transition-state theory on r2SCAN+rVV10 run on bare Ru(0001), (cyclopentadienyl)trimethoxohafnium adsorbed, 1.01 nm² cell finished: Arrhenius E_des for intact molecular desorption at 250 °C = 2.95 eV, base-10 logarithm of the Arrhenius A factor for non-dissociative desorption in s⁻¹ at 250 °C = 22.9, log10 k_des (k_des in s⁻¹) for desorption of the intact molecule at 150 °C = -12.2, log10 k_des (k_des in s⁻¹) for desorption of the intact molecule at 250 °C = -5.5, log10 k_des (k_des in s⁻¹) for desorption of the intact molecule at 350 °C = -1.0, log10 k_des (k_des in s⁻¹) for desorption of the intact molecule at 450 °C = 2.3
transition-state theory on r2SCAN+rVV10 run on amorphous SiO₂ surface bearing 4.1 OH groups per nm², tricarbonyl(cycloheptatriene)molybdenum adsorbed on a full inhibitor layer of (dimethylamino)trimethylsilane (bound by SiMe3(NMe2) + H* → SiC3H9* + C2H7N; 2.8 per nm²), less one molecule per cell,, 1.45 nm² cell (remark: not checked against measurements; one patch of a glass that a learned potential made; the slab has a lower form; with estimated vibrations) finished: Arrhenius E_des for intact molecular desorption at 250 °C = 0.64 eV, base-10 logarithm of the Arrhenius A factor for non-dissociative desorption in s⁻¹ at 250 °C = 17.9, log10 k_des (k_des in s⁻¹) for desorption of the intact molecule at 150 °C = 10.3, log10 k_des (k_des in s⁻¹) for desorption of the intact molecule at 250 °C = 11.7, log10 k_des (k_des in s⁻¹) for desorption of the intact molecule at 350 °C = 12.7
transition-state theory on r2SCAN+rVV10 run on amorphous Si₃N₄ surface with 4.3 NH₂ nm⁻² and 4.3 NH nm⁻², MoO2Br2 adsorbed on a full inhibitor layer of acetylacetone (enol) (bound by Hacac + NH2* → C5H7O2* + NH3; 3.4 per nm²), less one molecule per cell,, 1.16 nm² cell (remark: not checked against measurements; one patch of a glass that a learned potential made; the slab has a lower form; with estimated vibrations) finished: Arrhenius E_des for intact molecular desorption at 400 °C = 0.98 eV, base-10 logarithm of the Arrhenius A factor for non-dissociative desorption in s⁻¹ at 400 °C = 17.2, log10 k_des (k_des in s⁻¹) for desorption of the intact molecule at 250 °C = 7.8, log10 k_des (k_des in s⁻¹) for desorption of the intact molecule at 400 °C = 9.9, log10 k_des (k_des in s⁻¹) for desorption of the intact molecule at 550 °C = 11.2
transition-state theory on optB88-vdW//r2SCAN+rVV10 run on amorphous Al₂O₃ surface bearing 7.2 OH groups per nm², Mo(CO)6 adsorbed on a full inhibitor layer of iodoethane (bound by EtI + H* → C2H5* + HI; 4.5 per nm²), 1.11 nm² cell (remark: not checked against measurements; one patch of a glass that a learned potential made; the slab has a lower form; with estimated vibrations) finished: Arrhenius E_des for intact molecular desorption at 250 °C = 0.68 eV, log10 k_des (k_des in s⁻¹) for desorption of the intact molecule at 150 °C = 8.3, log10 k_des (k_des in s⁻¹) for desorption of the intact molecule at 250 °C = 9.8, log10 k_des (k_des in s⁻¹) for desorption of the intact molecule at 350 °C = 10.9
transition-state theory on rev-vdW-DF2//r2SCAN+rVV10 run on bare W(110) slab, MoCl5 adsorbed on a full inhibitor layer of iodoethane (bound by EtI → C2H4* + I* + ½ H2; 2.7 per nm²), 1.48 nm² cell (remark: not checked against measurements; it binds more strongly between the inhibitors; the adsorbed precursor is ionized, so this holds only at about one per cell; with estimated vibrations) finished: Arrhenius E_des for intact molecular desorption at 400 °C = 1.22 eV, log10 k_des (k_des in s⁻¹) for desorption of the intact molecule at 250 °C = 5.0, log10 k_des (k_des in s⁻¹) for desorption of the intact molecule at 400 °C = 7.7, log10 k_des (k_des in s⁻¹) for desorption of the intact molecule at 550 °C = 9.3